Computed values

crystal	symmetry	functional	remark	result
orthorhombic HfTiB2	Amm2, No. 38	HSE	without LO-TO splitting	highest zone-center phonon 712 cm-1
tetragonal Mg2PbGeBi4	I-4, No. 82	MACE-MPA-0 (machine-learned potential)	-	volume 38.0 Å³/atom